DFT results

Crystal	Case	Theory	Remark	Result
O_i point defect near the interface of a-HfO2 on a-Al2O3	0.9 Å into the amorphous HfO2 from interface 1, bonded to 1 Hf + 1 O at charge +2, bonded to 2 Al + 1 Hf at charge -2	r2SCAN	one site in one model; a metastable level in HSE06; the glass itself may hold the carrier; includes a wider rearrangement of the stack; not converged with the cell's size; its depth differs with its charge; the same calculation in HSE06 missed its lab check	transition level above valence band of amorphous HfO2 (+1/-2) 0.81 eV
interstitial O near the interface of amorphous HfO2 on amorphous In2O3	1.7 Å into the amorphous HfO2 from interface 2, bonded to 2 In + 1 O at charge +2, bonded to 2 Hf + 1 In at charge -2	HSE06	one site in one model; a metastable level; not converged with the cell's size; its depth differs with its charge; this method missed its lab check	transition level above valence band of amorphous HfO2 (+1/0) 1.50 eV; transition level below conduction band of amorphous HfO2 (+1/0) 4.05 eV
V_O + 2 F near the a-HfO2/a-SiO2 interface	2.7 Å from interface 1 on the amorphous HfO2 side	TASK	one site in one model; a metastable level in HSE06; involves a charge at which the stack's own anions bond to each other; the same calculation in HSE06 missed its lab check	transition level above valence band of amorphous HfO2 (+2/+1) 1.66 eV